K2CdGeSe4 (space group I-42m) was studied in HSE06 hybrid DFT, where its calculated direct band gap equals 2.82 eV, its calculated fundamental gap including spin–orbit effects equals 2.54 eV and its calculated smallest direct gap including spin–orbit coupling (SOC) equals 2.77 eV. Within HSE06 hybrid DFT, C8H7CuF3N4O4S (space group Cc) is found to have a calculated direct band gap of 4.45 eV. K3Na3CrBr8 (space group C2/m) was studied in HSE06 hybrid DFT, where its calculated direct band gap equals 2.99 eV. Within HSE06 hybrid DFT, Pu2Ti2O7 (space group C2/m) is found to have a calculated direct band gap of 3.04 eV. Within HSE06 hybrid DFT, RbAc(HF2)2F2 (space group C2/c) is found to have a calculated direct band gap of 8.90 eV, a calculated fundamental gap including spin–orbit effects of 8.82 eV and a calculated smallest direct gap including spin–orbit coupling (SOC) of 8.82 eV. Rh2O3(II)-type indium oxide was studied in GW (G₀W₀@r2SCAN), where its calculated direct band gap equals 2.68 eV, its Z(VBM) equals 0.76, its QP weight at the CBM equals 0.83, its calculated fundamental gap including spin–orbit effects equals 2.68 eV and its calculated smallest direct gap including spin–orbit coupling (SOC) equals 2.68 eV. When In2O3 (cubic, Ia-3) is measured, the band gap is 2.8 eV and the band gap is 2.6 eV (indirect, forbidden). Within HSE06 hybrid DFT, CsK2OI (space group P4/mmm) is found to have a calculated direct band gap of 1.67 eV, a calculated fundamental gap including spin–orbit effects of 1.67 eV and a calculated smallest direct gap including spin–orbit coupling (SOC) of 1.67 eV. La3PS6 (space group Cmc21) was studied in HSE06 hybrid DFT, where its calculated direct band gap equals 2.72 eV and its calculated fundamental gap including spin–orbit effects equals 2.67 eV. Within HSE06 hybrid DFT, FrLiZnPo2 (space group I-4m2) is found to have a calculated direct band gap of 1.34 eV, a calculated fundamental gap including spin–orbit effects of 0.49 eV and a calculated smallest direct gap including spin–orbit coupling (SOC) of 0.49 eV. Within HSE06 hybrid DFT, KCuUSe3 (space group Cmcm) is found to have a calculated direct band gap of 2.20 eV. Within r2SCAN+rVV10, RbCuTeBr6 (space group C2) is found to have a calculated direct band gap of 1.38 eV and a calculated fundamental gap including spin–orbit effects of 1.13 eV. Within HSE06 hybrid DFT, AgFeBrCl3 (space group P1) is found to have a calculated direct band gap of 2.97 eV. Within HSE06 hybrid DFT, C10H12Cl2CuN4O2 (space group P-1) is found to have a calculated direct band gap of 3.35 eV. BaAg2ZrF8 (space group P2/m) was studied in HSE06 hybrid DFT, where its calculated direct band gap equals 4.42 eV and its calculated fundamental gap including spin–orbit effects equals 4.35 eV. Within HSE06 hybrid DFT, AgSbSeS (space group R3m) is found to have a calculated direct band gap of 1.88 eV, a calculated fundamental gap including spin–orbit effects of 1.44 eV and a calculated smallest direct gap including spin–orbit coupling (SOC) of 1.56 eV. Within HSE06 hybrid DFT, Ca5(PO4)3F (space group P63/m) is found to have a calculated direct band gap of 7.53 eV and a calculated fundamental gap including spin–orbit effects of 7.48 eV.